Simulation summary

We ran DD-RSH-CAM on Ge<sub>3</sub>ZnO<sub>4</sub> (Pm, no. 6) and found that its calculated band gap is 2.32 eV.
We ran PBEsol on Mo<sub>5</sub>WTa<sub>2</sub> (Fmmm, no. 69) and found that its volume is 15.9 Å³/atom.
When a (111) slab of platinum(II,IV) oxide (Pt<sub>3</sub>O<sub>4</sub>) (Pm-3n, no. 223) (6.4 Å film) is calculated with HSE06 (remark: doubtful: it includes the strain energy of another functional's geometry), the surface energy is 1.75 J/m2.
We ran PBEsol on a (010) slab of WScN<sub>3</sub> (P2<sub>1</sub>/m, no. 11) (3.5 Å film) and found that its electron affinity is 3.08 eV.
We ran HSE03 on Cd substituting for In (next to 2 In and 8 Sb) in In6AsSb5 (P4mm) (1 in 12) and found that its density of states within about 0.4 eV of the Fermi level is 0.335 states/eV per atom.
When V<sub>Sc</sub><sup>0</sup> (site 3 of 5) in AlSc<sub>5</sub>YN<sub>7</sub> (Cm, no. 8) (42-atom cell, from the pure elements) is calculated with MACE-MPA-0 (machine-learned potential), the formation energy is 7.52 eV.
We ran HSE06 on rock-salt SnTe (Fm-3m) and found that its calculated gap between filled and empty levels is 0.134 eV.
When GaAlCu<sub>2</sub>Se<sub>2</sub>Te<sub>2</sub> (C2, no. 5) is calculated with SCAN (remark: doubtful: it includes the strain energy of another functional's geometry), the energy of mixing from CuAlSeTe and CuGaSeTe in the I212121 structure is 4.821 meV/atom.